DFT results

Calculations on ZrTiGe (space group I4/mmm) with PBEsol+DMFT yield a largest lasting moment of a d shell in the paramagnet of 0.339 μB, a largest instantaneous moment of a d shell of 1.667 μB and a mass enhancement of the quasiparticles of 1.256.
Calculations on Ti2WAl3 (space group P2/m) with PBEsol+DMFT yield a largest lasting moment of a d shell in the paramagnet of 0.158 μB, a largest instantaneous moment of a d shell of 1.624 μB and a mass enhancement of the quasiparticles of 1.131.
Calculations on RhSbO$_{4}$ (space group Cmmm, #65) with PBEsol+DMFT yield a largest lasting moment of a d shell in the paramagnet of 0.000 μB and a largest instantaneous moment of a d shell of 1.006 μB.
With PBEsol+DMFT, we obtain for C54 titanium digermanide (+1% biaxial strain in (001), no Poisson relaxation) a largest lasting moment of a d shell in the paramagnet of 0.102 μB, a largest instantaneous moment of a d shell of 1.638 μB and a mass enhancement of the quasiparticles of 1.117.
With PBEsol+DMFT, we obtain for titanium arsenide (TiAs) (space group P$\bar{6}$m2, #187) a largest lasting moment of a d shell in the paramagnet of 0.346 μB, a largest instantaneous moment of a d shell of 1.623 μB and a mass enhancement of the quasiparticles of 1.340.
Calculations on LiNbO3-type MgTiO3 (space group R3c) (-1% uniaxial strain along [0001]) with PBEsol+DMFT yield a largest lasting moment of a d shell in the paramagnet of 0.031 μB and a largest instantaneous moment of a d shell of 1.169 μB.
With PBEsol+DMFT, we obtain for MoNbS$_{2}$Se$_{2}$ (space group Amm2, #38) a largest lasting moment of a d shell in the paramagnet of 0.247 μB, a largest instantaneous moment of a d shell of 1.692 μB and a mass enhancement of the quasiparticles of 1.144.
With PBEsol+DMFT, we obtain for HfTi$_{2}$Sn (space group Pmmm, #47) a largest lasting moment of a d shell in the paramagnet of 0.190 μB, a largest instantaneous moment of a d shell of 1.656 μB and a mass enhancement of the quasiparticles of 1.144.
Calculations on TiSiC2 (space group P-4m2) (-1% uniaxial strain along [001]) with PBEsol+DMFT yield a largest lasting moment of a d shell in the paramagnet of 0.017 μB and a largest instantaneous moment of a d shell of 1.461 μB.
With PBEsol+DMFT, we obtain for Co$_{5}$Pd (space group P$\bar{3}$m1, #164) (at a pressure of 15 GPa) a largest lasting moment of a d shell in the paramagnet of 0.904 μB, a largest instantaneous moment of a d shell of 1.656 μB and a mass enhancement of the quasiparticles of 2.193.
With PBEsol+DMFT, we obtain for La6MnZnN2 (space group I4/mmm) (+1.2% biaxial strain in the (110) plane) a largest lasting moment of a d shell in the paramagnet of 3.717 μB and a largest instantaneous moment of a d shell of 3.815 μB.
Calculations on CsCl-type rhodium aluminide with PBEsol+DMFT yield a largest lasting moment of a d shell in the paramagnet of 0.032 μB, a largest instantaneous moment of a d shell of 1.120 μB and a mass enhancement of the quasiparticles of 1.072.
Calculations on L11 CuNi with PBEsol+DMFT yield a largest lasting moment of a d shell in the paramagnet of 0.256 μB, a largest instantaneous moment of a d shell of 1.005 μB and a mass enhancement of the quasiparticles of 2.033.
With PBEsol+DMFT, we obtain for Pb2ZrNbO6 (space group R3m) a largest lasting moment of a d shell in the paramagnet of 0.365 μB, a largest instantaneous moment of a d shell of 1.470 μB and a mass enhancement of the quasiparticles of 1.342.
Calculations on Ti2GaN (space group R-3m) with PBEsol+DMFT yield a largest lasting moment of a d shell in the paramagnet of 0.111 μB, a largest instantaneous moment of a d shell of 1.548 μB and a mass enhancement of the quasiparticles of 1.196.
Calculations on TiIrAl$_{3}$ (space group P3m1, #156) with PBEsol+DMFT yield a largest lasting moment of a d shell in the paramagnet of 0.232 μB, a largest instantaneous moment of a d shell of 1.655 μB and a mass enhancement of the quasiparticles of 1.147.
Calculations on NbAs (space group P4/nmm) with PBEsol+DMFT yield a largest lasting moment of a d shell in the paramagnet of 0.067 μB, a largest instantaneous moment of a d shell of 1.702 μB and a mass enhancement of the quasiparticles of 1.082.
Calculations on NbIrAl$_{2}$ (space group P4/mmm, #123) with PBEsol+DMFT yield a largest lasting moment of a d shell in the paramagnet of 0.078 μB, a largest instantaneous moment of a d shell of 1.707 μB and a mass enhancement of the quasiparticles of 1.073.
Calculations on ScFeO3 (space group Amm2) (on the lattice of TiFeO3) with PBEsol+DMFT yield a largest lasting moment of a d shell in the paramagnet of 4.592 μB and a largest instantaneous moment of a d shell of 4.629 μB.
With PBEsol+DMFT, we obtain for Zr4RuAlN2 (space group P-6m2) a largest lasting moment of a d shell in the paramagnet of 0.082 μB, a largest instantaneous moment of a d shell of 1.514 μB and a mass enhancement of the quasiparticles of 1.045.
Calculations on H4NiO2Br2 (space group C2/m) with PBEsol+DMFT yield a largest lasting moment of a d shell in the paramagnet of 1.857 μB and a largest instantaneous moment of a d shell of 1.896 μB.
Calculations on TiPt3S3Se5 (space group Pm) (on the lattice of ZrPt3S3Se5) with PBEsol+DMFT yield a largest lasting moment of a d shell in the paramagnet of 0.048 μB and a largest instantaneous moment of a d shell of 1.445 μB.
Calculations on half-Heusler TiPtGe (space group F-43m) (-1% uniaxial strain along [111]) with PBEsol+DMFT yield a largest lasting moment of a d shell in the paramagnet of 0.056 μB and a largest instantaneous moment of a d shell of 1.573 μB.
Calculations on Sr2PdO3 (space group Immm) with PBEsol+DMFT yield a largest lasting moment of a d shell in the paramagnet of 0.024 μB and a largest instantaneous moment of a d shell of 0.819 μB.